Computed values

Sc3AlN4 (P2/m), neutral Sc-on-Al antisite, 32-atom cell by GAM → calculated energy gap between occupied and unoccupied states 0.107 eV
monoclinic RbInP (C2/m, #12), neutral point defect F_{i}, pure-element reservoirs, 36-atom supercell by DFT-PBEsol → E_form -3.26 eV
monoclinic CaBiBS4 (C2/m, #12), two-dimensional crystal, 2-layer slab by HISS+SOC → electron affinity 3.87 eV
trigonal SrPtWO6 (P312, #149), neutral point defect He_{i}, pure-element reservoirs, 27-atom supercell by optB86b-vdW (remark: doubtful: it includes the strain energy of another functional's geometry) → E_form 0.47 eV
hexagonal Y6AlTe2(10-10) surface (P-62m, #189), t_film = 7.1 Å by DFT-HSE06 → work function φ 2.87 eV
tetragonal Mn4Co3Ni(110) surface (P4/mmm, #123), t_film = 4.0 Å by r2SCAN+rVV10 → work function φ 3.95 eV
tetragonal Pt9Pd2Sb (P4/mmm, #123), neutral point defect V_{Pt} (site 2 of 4), 24-atom supercell by DFT-r2SCAN → DOS near EF (about ±0.4 eV) 1.031 states/eV per atom
orthorhombic CaPdNiAl5(100) surface (Imm2, #44), t_film = 9.8 Å by DFT-r2SCAN → γ_surf 1.42 J m-2
tetragonal MgPd8(110) surface (I4/mmm, #139), t_film = 11.7 Å by DFT-r2SCAN → γ_surf 1.67 J m-2
trigonal TlMnVCl6 (P312, #149) by DFT-r2SCAN (remark: doubtful: the run may have ended in a false, metastable or unconverged electronic or spin state) → DOS near EF (about ±0.4 eV) 0.399 states/eV per atom, spin polarization near the Fermi level 100 %
TaNb3N4 (Pmm2), V substituting for Nb (site 2 of 3), 8.33% V by DFT-PBEsol → DOS near EF (about ±0.4 eV) 0.221 states/eV per atom
cubic ZrAuGa (F-43m, #216) by r2SCAN+D3(BJ)-ATM → electron effective mass 0.45 m_e